First-principles data

hybrid DFT (HSE06) gives magnesium-site germanium (Ge_Mg) in orthorhombic MgO2Zn in Pmc21, no. 26 (chemically ordered alloy) (remark: this charge state isn't settled) a closest germanium–oxygen distance, charge state +2 of 1.77 Å, a displacement of Ge from the lattice site in charge state +2 of 0.03 Å, a closest germanium–oxygen distance, charge state 0 of 1.92 Å and a displacement of Ge from the lattice site in charge state 0 of 0.08 Å.